Computed values

* rock-salt titanium nitride (Fm-3m, no. 225), N_i^{0} center, 54-atom cell: WC electronic density of states near the Fermi level (within about 0.4 eV) 0.373 states/eV per atom
* AuAlTe2 (R3m, no. 160), (11-20) slab, 6.7 Å film: SevenNet-0 (machine-learned potential) E_surf 0.06 J m⁻²